DFT results

## MoZrN in P4/nmm, #129, compare: mixture
LDA against the same mixture relaxed again results
energy in LDA above the mixture of its competing phases: 27 meV per atom

## Ti3Co20B6 in Fm-3m, compare: mixture
LDA against the same mixture relaxed again results
energy in LDA above the mixture of its competing phases: -70 meV per atom

## In₄Ir₄Ba₃ in I4̄3m, #217, compare: mixture
LDA against the same mixture relaxed again results
energy in LDA above the mixture of its competing phases: 22 meV per atom

## CuAg₂SbTe₄ in I4̄2m, #121, compare: mixture
LDA against the same mixture relaxed again results
energy in LDA above the mixture of its competing phases: 91 meV per atom

## ScCu₂O₄ in C2/c, #15, compare: mixture
LDA against the same mixture relaxed again results
energy in LDA above the mixture of its competing phases: -21 meV per atom

## Ta₄Cu₂O₁₁ in C2/c, #15, compare: mixture
LDA against the same mixture relaxed again results
energy in LDA above the mixture of its competing phases: 24 meV per atom

## Y₂O₄ in C2/m, #12, compare: mixture
LDA against the same mixture relaxed again results
energy in LDA above the mixture of its competing phases: -31 meV per atom

## Pd₃Rh₃Zr₂ in Pmmm, #47, compare: mixture
LDA against the same mixture relaxed again results
energy in LDA above the mixture of its competing phases: 38 meV per atom

## CuHfSi₂ in P4/nmm, #129, compare: mixture
LDA against the same mixture relaxed again results
energy in LDA above the mixture of its competing phases: -13 meV per atom

## Sn₂CuSb₃ in Cc, #9, compare: mixture
LDA against the same mixture relaxed again results
energy in LDA above the mixture of its competing phases: 85 meV per atom

## V₂TaC in Cmcm, #63, compare: mixture
LDA against the same mixture relaxed again results
energy in LDA above the mixture of its competing phases: 26 meV per atom

## TiGeSi in Cmcm, #63, compare: mixture
LDA against the same mixture relaxed again results
energy in LDA above the mixture of its competing phases: -29 meV per atom

## TiSi2-type titanium digermanide, compare: mixture
LDA against the same mixture relaxed again results
energy in LDA above the mixture of its competing phases: -54 meV per atom

## Ba₂CoP₂O₈ in P2₁/c, #14, compare: mixture
LDA against the same mixture relaxed again results
energy in LDA above the mixture of its competing phases: 56 meV per atom